1. hydroxylated monoclinic ZrO2(-111) surface (4.5 bridging OH/nm²), N atom (in C10H31N5Ta; bonded to 2 C and Ta; one of 4 alike) of reacted Ta(NMe2)5 (turned into C10H31N5Ta (with H from the slab, on O)), coverage 0.75 per nm²: r²SCAN+rVV10 (remark: other products may be lower) N–C bond length 1.45 Å, N–Ta bond length 2.00 Å, z coordinate relative to the highest non-hydrogen atom of the slab without adsorbate 2.8 Å
2. Ru(0001), with a full layer of H in fcc hollows, N atom (in C12H31MoN4, which has no bond to the surface; bonded to 2 C and Mo) of reacted Mo(NtBu)2(NMe2)2 (turned into C12H31MoN4 (with H from the slab, with no bond to the surface)), coverage 0.63 per nm²: r²SCAN+rVV10 (remark: other products may be lower) N–C bond length 1.45 Å, N–Mo bond length 1.93 Å, z coordinate relative to the highest non-hydrogen atom of the slab without adsorbate 3.9 Å